First-principles data

Compound & Symmetry & Case & Method & Remark & Result \\
\hline
rhombohedral Ni$_{2}$AgIO$_{6}$ & R3, No. 146 & - & hybrid DFT (HSE06) & not the ground state & computed band gap 2.1 eV \\
monoclinic C$_{16}$H$_{6}$F$_{4}$N$_{2}$O$_{2}$ & P2$_{1}$/c, No. 14 & - & rVV10 & doubtful & hole mass (harmonic mean over directions) 5.217 m_e \\
Cu6Hf2TaAs6 & P-31m & - & PET-MAD-S 1.6 (machine-learned potential) & - & bulk modulus 120 GPa \\
CuZr & Cm & -4.5% uniaxial strain along [001] & MEAM (force field) & - & volume 17 Å³ per atom \\
orthorhombic Pt$_{4}$V$_{3}$Ta & Pmm2, No. 25 & - & PET-OMat-S (machine-learned potential) & without LO-TO splitting & highest zone-center phonon 279 cm⁻¹ \\
orthorhombic Al$_{4}$Cu$_{3}$CoTa$_{4}$ & Amm2, No. 38 & - & DFT-PBEsol & - & density of states within about 0.4 eV of the Fermi level 0.736 states/eV per atom \\
tetragonal TaRb$_{2}$FrTe$_{4}$ & P-42m, No. 111 & P222 order with 67% unlike pairs & hybrid DFT (HSE06) & - & volume 47 Å³ per atom \\
orthorhombic CClN & Imm2, No. 44 & - & HSE03 & - & computed smallest direct gap 6.817 eV; hole mass (harmonic mean over directions) 1.512 m_e \\